indium selenide (In$_{3}$Se) (R-3m, rhombohedral) | PBEsol | DOS within ~0.2 eV of E$_{F}$ 0.379 states/eV per atom | ⟨v$_{F}$⟩ 9.314 10⁵ m/s
barium zirconium niobium oxide (BaZrNb$_{2}$O$_{8}$) (P-3m1, trigonal) | HSE06 | enthalpy of formation -3.03 eV atom⁻¹